Simulation summary

Q: What does r²SCAN give for SnGeSi4 (P3m1, trigonal)?
A: The formation energy is 0.1 eV per atom.